polar Pca2₁ orthorhombic HfO2, (101) film at 0% biaxial strain, uniform polarization reversal with oxygen crossing the cation planes, through Pbcm by r2SCAN meta-GGA (remark: not checked against measurements) => energy barrier to polarisation reversal, ΔEb 187.1 meV per formula unit, Ps along c (ΔP/2) 69.3 μC cm⁻²
C2H2 adsorbate on a clean TiSi2(001) substrate (C54 phase), coverage 0.64 per nm², intact by rev-vdW-DF2 (remark: the thin slab distorts; the surface is metastable, as it has a lower form) => min. d(C–Ti), adsorbate C to surface Ti 2.35 Å
H-terminated Si(110) except at the reaction site, reaction SiH2Cl2(g) → SiHCl2* + H* (dissociative adsorption) at two bonded surface atoms (bare Si and bare Si), 1.25 nm² cell by r²SCAN+rVV10 (remark: this method missed its lab check on barriers) => activation energy with respect to the adsorbed reactant 0.27 eV, TS energy vs. separated reactants -0.13 eV, reverse reaction barrier 2.32 eV, effective energy barrier (largest climb from any state to any later state on the path) 0.27 eV
oxidative addition step Rh(acac)(CO) (g) + SiH2Cl2 (g) → Rh(SiH2Cl)(acac)Cl(CO) (g), acac: acetylacetonate by ωB97X-D3(BJ) => ΔSTS (298 K, 1 bar, singlet, step 2 of 2, vs. separated reactants) -189.8 J/(mol K), vibrational zero-point term in H(TS) − H(separated reactants) for elementary step 2 of 2 along the singlet route 3.4 kJ/mol
ScAl7N8 (Cm), Co on Sc's site, an ordered alloy, with the pure elements as reservoirs by r²SCAN with HSE06 band edges (remark: not checked against measurements) => defect formation energy at mid-gap 4.40 eV, thermodynamically stable charge state at EF = E_VBM + Eg/2 0.00 e
SiH4 on an otherwise clean Ir(111) surface, coverage 0.98 per nm², reacted: split into SiH (on Ir) and 3 × H (on Ir), 3 Si-H bonds opened by rev-vdW-DF2 => min. d(Si–Ir), adsorbate Si to surface Ir 2.30 Å
CHC* + O* → C2* + OH* step on the (110) surface of Mo by rev-vdW-DF2 (remark: not checked against measurements) => energy change of the surface reaction, each species adsorbed on its own 0.97 eV
HfO2 (Pca2₁) doped with Ce at 6.25% of the cation sublattice, stress-free, one quasi-random Hf30Ce2O64 cell by HSE06 hybrid DFT (remark: not checked against measurements) => lattice parameter a 5.265 Å, lattice constant b 5.060 Å, c-axis lattice constant 5.088 Å
amorphous InGaZnO4 bearing 6.9 OH groups per square nanometer, C atom (in C2H6Si; bonded to 3 H and Si; C-Si 1.86 Å) of the adsorbed product of the step O-H* + O-SiMe2(NMe2)* → (O)2SiMe2* + HNMe2 (earlier: SiMe2(NMe2)2 binds at O-H and loses NMe2 as HNMe2), coverage 0.86 per nm² by r²SCAN+rVV10 (remark: one small patch, and a learned potential made the glass; the surface is metastable, as it has a lower form; the product may have lower forms) => C–H bond length 1.09 Å, height h above the top non-H atom of the adsorbate-free slab 2.2 Å
gas-phase dissociative electron attachment e⁻ + Pt(MeCp)Me3 → Pt(MeCp)Me2 + CH3⁻ by r²SCAN-D4//ωB97X-D3(BJ) (remark: not checked against measurements) => thermochemical reaction threshold ΔE(0 K) 2.18 eV
bare Ru(0001) slab, reaction RuCpEt(CO)2 → Ru(C5H5)Et(CO)* + CO* (RuCpEt(CO)2 = dicarbonyl(cyclopentadienyl)(ethyl)ruthenium) at a full inhibitor layer of acetylacetone (enol) (bound by Hacac → C5H7O2* + ½ H2; 2.5 per nm²), less one molecule per cell,, 1.57 nm² cell, gas at 10 Pa by transition-state theory on optB88-vdW//r²SCAN+rVV10 (remark: not checked against measurements; from a constrained structure, not a true saddle; the top may be a constrained point on the way into the layer; with estimated vibrations) => log10 of the surface reaction rate constant relative to the adsorbed state, k in s⁻¹, T = 250 °C 4.8
RuCp2 adsorbed on hydroxylated wurtzite ZnO(0001), with 5.6 bridging OH per nm², coverage 0.92 per nm², intact by rev-vdW-DF2//r²SCAN+rVV10 (remark: not checked against measurements; the slab has an unscreened polarization field) => binding energy to the surface (negative if bound) -0.56 eV
the gas-phase protolysis Ru(EtCp)(dmpd) + HI → Ru(EtCp)I + Hdmpd, Hdmpd: 2,4-dimethyl-1,3-pentadiene, dmpd: 2,4-dimethylpentadienyl by r²SCAN-D4//ωB97X-D3(BJ) (remark: the same calculation in ωB97M-V missed its lab check on transition metals' reaction enthalpies) => reaction enthalpy ΔHr (298 K) 90.0 kJ/mol
As-substituted Si3Ge (P-4m2, 6.25% of Ge atoms replaced, dopant density 7.5×10²⁰ cm⁻³), ordered alloy, periodic array of neutral dopants, at the undoped r2SCAN lattice, no spin-orbit coupling by TASK on r²SCAN geometries (remark: not checked against measurements) => Fermi level position above the conduction band edge of the undoped host in the rigid-band approximation (RBA) at the same electron count 0.456 eV, density of states at EF with the host bands unperturbed and EF shifted to give the same electron concentration 4e+21 per eV per cm³
CCHCHCHCO(ads) → CCHCHCHC(ads) + O(ads) on Rh(111) at an O precoverage of 7.9 nm⁻², 1.01 nm² cell by RPBE//rev-vdW-DF2 (remark: the barrier may be too high, as the path starts above the reactants' lowest state; the layer rearranges into a higher form than its reference, and a lower one may exist; the search may have missed a lower arrangement of the layer) => coverage-induced shift of the transition-state energy from its clean-surface value, both relative to the gas phase 2.57 eV
bare Cu(111) slab, reaction RuO4 → RuO3* + O* at a full inhibitor layer of butanoic acid (bound by nPrCOOH → C4H7O2* + ½ H2; 6.1 per nm²), less one molecule per cell,, 1.48 nm² cell, gas at 10 Pa by transition-state theory on r²SCAN+rVV10 (remark: not checked against measurements; from a constrained structure, not a true saddle; the adsorbed precursor is ionized, so this holds only at about one per cell; the inhibitors move aside, over an unknown barrier; the rate leaves out the wait in a deeper state, so may be far too fast; the top may be a constrained point on the way into the layer; with estimated vibrations) => log10(net TOF / s⁻¹) at 150 °C, without competing reactions 4.3, log10(net TOF / s⁻¹) at 250 °C, without competing reactions 4.3, log10(net TOF / s⁻¹) at 350 °C, without competing reactions 4.2